A thin (100)-oriented layer of Ag5Al3 (about 9 Å thick ({103} on the underlying tetragonal axes), with Au for the outermost Ag) was studied in hybrid DFT (HSE06), where its density of electronic states g(E) within roughly 0.2 eV on either side of the Fermi level equals 0.245 states/eV per atom.

Within MS-B86bl, a (11-20) slab of CuAl3 [No. 166] (7.0 Å film) is found to have a density of electronic states g(E) within roughly 0.2 eV on either side of the Fermi level of 0.321 states/eV per atom.

Within DFT (r2SCAN), Fe4CoPt2Ni [No. 99] is found to have a density of electronic states g(E) within roughly 0.2 eV on either side of the Fermi level of 0.629 states/eV per atom, a spin polarisation in the vicinity of the Fermi level of -57.71 % and a maximum local spin moment of 3.306 μ_B.

Within hybrid DFT (HSE06), a (10-10) slab of Y4Zn3Sn [No. 166] (7.3 Å film) is found to have a density of electronic states g(E) within roughly 0.2 eV on either side of the Fermi level of 0.657 states/eV per atom.

Within HSE03, a (100) slab of Zr3FeCu [No. 12] (11.8 Å film) is found to have a density of electronic states g(E) within roughly 0.2 eV on either side of the Fermi level of 0.702 states/eV per atom.

Ni2SnTe2 [No. 194] was studied in r²SCAN+rVV10, where its density of electronic states g(E) within roughly 0.2 eV on either side of the Fermi level equals 0.601 states/eV per atom.

Within HISS, the (110) surface of Ag7In3 [C2/m] (8.1 Å film) (remark: doubtful) is found to have a density of electronic states g(E) within roughly 0.2 eV on either side of the Fermi level of 0.239 states/eV per atom.

Within HSEsol, the (110) surface of Fe4Rh5Zn [P4/mmm] (8.4 Å film) is found to have a density of electronic states g(E) within roughly 0.2 eV on either side of the Fermi level of 0.272 states/eV per atom, a spin polarisation in the vicinity of the Fermi level of -39.24 % and a maximum local spin moment of 3.694 μ_B.

Within r²SCAN+D3(BJ)-ATM, a (100) slab of Ag4ZnIn2 [No. 12] (11.6 Å film) (remark: doubtful) is found to have a density of electronic states g(E) within roughly 0.2 eV on either side of the Fermi level of 0.403 states/eV per atom.

A (10-10) slab of Ti6AuAs2 [No. 189] (18.2 Å film) was studied in SOGGA, where its density of electronic states g(E) within roughly 0.2 eV on either side of the Fermi level equals 1.096 states/eV per atom.

A (001) slab of Ca2W2N5 [No. 12] (5.7 Å film) was studied in optB88-vdW, where its density of electronic states g(E) within roughly 0.2 eV on either side of the Fermi level equals 0.343 states/eV per atom.

Within HLE17, a (100) slab of Hf2Rh2Au [No. 127] (11.0 Å film) (remark: doubtful) is found to have a density of electronic states g(E) within roughly 0.2 eV on either side of the Fermi level of 0.590 states/eV per atom.

Within r²SCAN+SOC, the (100) surface of SrLa5Ag6 [Cmmm] (8.0 Å film) is found to have a density of electronic states g(E) within roughly 0.2 eV on either side of the Fermi level of 0.951 states/eV per atom.

Within DFT (r2SCAN), a (001) slab of Pd5Ag2 [No. 15] (3.6 Å film) is found to have a density of electronic states g(E) within roughly 0.2 eV on either side of the Fermi level of 1.412 states/eV per atom.

Y2Rh2Au [No. 127] was studied in DFT (r2SCAN), where its density of electronic states g(E) within roughly 0.2 eV on either side of the Fermi level equals 0.545 states/eV per atom.

Within HSE03, Cr2C [No. 166] is found to have a density of electronic states g(E) within roughly 0.2 eV on either side of the Fermi level of 0.609 states/eV per atom and an average vF of 3.880 10⁵ m/s.